Simulation summary

WAl3 [Pmm2, #25], neutral missing Al atom (v(Al)) (site 1 of 3), 32-atom cell, Al-rich by DFT-PBEsol => defect formation energy 1.2 eV
Sc3RuPt2 [P4/mmm, #123], neutral missing Sc atom (v(Sc)) (14-fold site), 24-atom cell, from the pure elements by DFT-r2SCAN (remark: doubtful) => defect formation energy 3.7 eV
Ca2CoIn8 [P4/mmm, #123], neutral missing Ca atom (v(Ca)), 33-atom cell, from the pure elements by DFT-HSE06 (remark: doubtful: it includes the strain energy of another functional's geometry) => defect formation energy 1.7 eV
In5AsSb4 [Cm], neutral In-on-Sb antisite (site 3 of 4), 30-atom cell, from the pure elements by r2SCAN+rVV10 (remark: doubtful) => defect formation energy 1.5 eV
Ca3AuIn3Ge2 [P31m, #157], neutral missing Ge atom (v(Ge)), 27-atom cell, from the pure elements by DFT-PBEsol => defect formation energy 1.3 eV
V7Ir [I4/mmm, #139], neutral missing Ir atom (Va(Ir)), 32-atom cell, V-rich by PET-OMat-S (machine-learned potential) => defect formation energy 2.7 eV
Ba2Pd6AlB [C2/m, #12], neutral H interstitial (H(i)), 30-atom cell, from the pure elements by optB88-vdW (remark: doubtful: it includes the strain energy of another functional's geometry) => defect formation energy 0.3 eV
ordered Mg0.125Cd0.75Zn0.125Se [I-4m2, #119], neutral missing Se atom (v(Se)) (next to 3 Cd and 1 Mg), 32-atom cell, from the pure elements by MACE-MPA-0 (machine-learned potential) => defect formation energy 2.8 eV
La2Rh4AlGe3 [P-4m2, #115], neutral missing Ge atom (v(Ge)) (4-fold site), 30-atom cell, from the pure elements by DFT-HSE06 (remark: doubtful: it includes the strain energy of another functional's geometry) => defect formation energy 1.8 eV
Nb10Ga3Sn3 [P1, #1], neutral missing Nb atom (v(Nb)) (next to 1 Ga, 2 Nb and 3 Sn), 32-atom cell, from the pure elements by DFT-r2SCAN => defect formation energy 1.8 eV
Ti9VSi6 [P312], neutral Ti vacancy (site 2 of 4), 32-atom cell, from the pure elements by DFT-PBEsol => defect formation energy 2.8 eV
BaPtSi3 [I4mm, #107], neutral missing Pt atom (v(Pt)), 25-atom cell, from the pure elements by DFT-PBEsol => defect formation energy 3.5 eV
Y2PtZn5 [P21/m], neutral Zn vacancy (7-fold site), 32-atom cell, from the pure elements by DFT-PBEsol => defect formation energy 1.5 eV
ordered InP0.375As0.5Sb0.125 [R3m, #160], neutral missing In atom (v(In)) (site 8 of 8), 48-atom cell, from the pure elements by DFT (LDA) (remark: doubtful: it includes the strain energy of another functional's geometry) => defect formation energy 4.3 eV
Ga4NPAs2 [Amm2], neutral As-on-Ga antisite (next to 2 As and 2 P), 32-atom cell, from the pure elements by DFT-PBEsol => defect formation energy 1.2 eV
PdRh2S4 [I41/amd, #141], neutral missing Rh atom (v(Rh)), 28-atom cell, from the pure elements by DFT-PBEsol => defect formation energy 2.8 eV